At the r2SCAN+D4 level, a sheet of BiSb3SeTe5 in Cm (1 layer) (remark: doubtful) shows an ionization potential of 5.13 eV.